Simulation summary

compound; symmetry; theory; largest Brillouin scattering figure of merit n⁷p²/ρv [10⁻⁹ m² s/kg]; dn_avg/dP [10⁻³ per GPa]; largest stress-optical coefficient [per TPa]; maximum acousto-optic figure of merit M2 for longitudinal waves [10⁻¹⁵ s³/kg]
Sr4N2HCl; R-3m; r²SCAN+rVV10; 381; 10.36; 9.11; 9.11
Hg3S2F2; I213; r²SCAN+rVV10; 959.2; 27.72; 22.31; 76.8
K3AgCl4; R3m; r²SCAN+rVV10; 549.6; 42.51; 21.4; 40.14
cubic BAs; -; r²SCAN+rVV10; 49.6; -4.09; 12.4; 10.73
CaPb2TeO6; R-3; r²SCAN+rVV10; 98.6; 4.43; 14.7; 6.66
Li2AuI3; P-421m; r²SCAN+rVV10; 1486.2; 65.88; 84.03; 199
RbAg2PS4; I-42m; r²SCAN+rVV10; 1013.6; 19.14; 33.41; 29.7
Sr4GeP4; P-43n; r²SCAN+rVV10; 202; 8.25; 5; 2.88